Computed values

r²SCAN+rVV10 predicts that La10Bi3Te3 [P-62m, No. 189] has a D(EF) of 0.69 per eV per atom.
r2SCAN predicts that CaNi2As2 [I4/mmm, No. 139] has a Fermi-level DOS projected onto Ca 3d orbitals (per eV per Ca atom) of 0.25, a Fermi-level DOS projected onto Ni 3d orbitals (per eV per Ni atom) of 0.62, a Fermi-level DOS projected onto As 4s orbitals (per eV per As atom) of 0.033 and a Fermi-level DOS projected onto As 4p orbitals (per eV per As atom) of 0.30.